Computed values

formula; system; method; remark; result
gaseous TeBr2; name: tellurium dibromide; ωB97M-V//ωB97X-D3(BJ); not checked against measurements; "vertical ionization energy 8.63 eV; adiabatic ionization energy 8.58 eV; vertical electron affinity 1.09 eV; adiabatic electron affinity 2.71 eV; anion vertical detachment energy 3.77 eV"
amorphous InGaZnO4 of low density (5.53 g/cm³); O atom (bonded to 2 Ga and 1 Zn at 1.83 to 1.86 Å), defect-free, quenched sample 8; DFT (r2SCAN); "such values missed their lab check; a learned potential made the glass"; "quadrupole coupling C_Q of ¹⁷O 4.85 MHz; field-gradient asymmetry η 0.19"
wet-etch step in which aqueous H3PO4 breaks the Si-O bond of SiH(OSiH3)2-OSiH3 (a cluster representing HSQ); microsolvated by 3 extra waters, 1 mol/L etchant, associative route; PBE0-D3(BJ)/SMD//B3LYP-D4; "this method missed its lab check; in ωB97M-V/SMD it lies below a neighboring minimum, so is no barrier from that side"; Gibbs energy of the second transition state relative to the separated reactants (Si-O breaks and H transfer, 25 °C) 65.6 kJ/mol
gaseous Mo(EtCp)2; name: bis(ethylcyclopentadienyl)molybdenum; ωB97M-V//ωB97X-D3(BJ); -; "Mo 4d share of the orbital emptied by vertical ionization 80 %; C 2p share of the orbital emptied by vertical ionization 19 %; root-mean-square radius of the orbital emptied by vertical ionization 1.6 Å"
α-cristobalite SiO2(101) surface with 4.9 single silanol groups per nm²; "C atom (in CH3O3S; bonded to 3 H and S) of the adsorbed product of the step OH* + MeSO3H → O3SMe* + H2O, at a coverage of 0.61/nm²"; r2SCAN+rVV10; the product may have lower forms; "bond length C-H 1.09 Å; bond length C-S 1.76 Å; height above the adsorbate-free surface's top heavy atom 2.1 Å"
Co substituting for Si at the coincidence interface of B20 CoSi(001) with TiN(001); 4:9 surface-cell coincidence at 0° rotation, TiN strained by -2.4% and -2.4%, one antisite atom per 0.77 nm²; DFT (PBEsol); "not checked against measurements; an idealized interface, with no sites tried inside the TiN; the interface was relaxed in a higher electronic state"; segregation energy from a substitutional site in bulk CoSi (negative if bound) (most stable site) -1.30 eV
gas-phase dissociative ionization e⁻ + GaCl2(dmae) → GaCl(dmae)⁺ + Cl + 2 e⁻; dmae: 2-dimethylaminoethoxo; PBE0-D3(BJ)//ωB97X-D3(BJ); not checked against measurements; thermochemical threshold energy at 0 K 10.58 eV
YF3(010) slab; reaction Y* + F* + H2(g) → YH* + HF(g) at a top Y atom (originally bonded to 8 F), A = 1.66 nm² per surface cell; HSE06-D3(BJ)//r2SCAN+rVV10; not checked against measurements; reaction energy of the ligand's uptake 2.26 eV
Si(111), with one H on each top Si atom; "etch step (*Si)2SiBr2 + Br(g) → (*Si)SiBr3 + *Si• (Br• breaking the Si-Si back bond; once the site has reacted with 1 HBr), 1.15 nm² cell"; r2SCAN+rVV10; without the halogen atom's spin-orbit coupling; zero-point correction to the adsorption energy before reaction 0.01 eV
gaseous NbBr4; 10 Pa in N2 diluent (100 Pa); unimolecular rate theory on ωB97M-V//PBE0-D3(BJ); this method missed its lab check on main-group rates; "log10 of an upper bound on the total one-step unimolecular decomposition rate in s⁻¹ (100 °C) -27.7; log10 of an upper bound on the total one-step unimolecular decomposition rate in s⁻¹ (200 °C) -18.7; log10 of an upper bound on the total one-step unimolecular decomposition rate in s⁻¹ (300 °C) -13.0; log10 of an upper bound on the total one-step unimolecular decomposition rate in s⁻¹ (400 °C) -9.1; temperature at which an upper bound on the total one-step unimolecular decomposition rate reaches 0.01 s⁻¹ 740 °C"
nitrogen incorporated in place of oxygen in an amorphous oxide of In, Ga and Zn in the atomic ratio 2:1:1; O site with d(O–Ga) = 1.79 Å, d(O–Zn) = 1.93 Å, d(O–In) = 2.08 Å in the defect-free cell; DFT (r2SCAN); "a learned potential made the glass; not checked against measurements, and a related check on crystals missed; one site in one model"; "reaction energy of filling the O vacancy (negative if favourable) (from ½N2, charge 0 when empty and -1 when filled, Fermi level at the conduction band minimum) 1.04 eV; reaction energy of filling the O vacancy (negative if favourable) (from ½N2, charge +2 when empty and -1 when filled, Fermi level at the conduction band minimum) 1.15 eV"
amorphous Ga-Zn-O with Ga:Zn = 1:1; "Ga atom (bonded to 5 O; 3.24 Å from the defect) at interstitial H (charge -1; as H on metal; nearest metals Ga at 1.6 Å, Zn at 2.4 Å, Ga at 3.0 Å, Ga at 3.2 Å and Zn at 3.3 Å)"; HSE06 on r2SCAN geometries; "such values missed their lab check; a learned potential made the glass; usually not the lowest form at this charge"; quadrupole coupling C_Q of ⁷¹Ga 24.6 MHz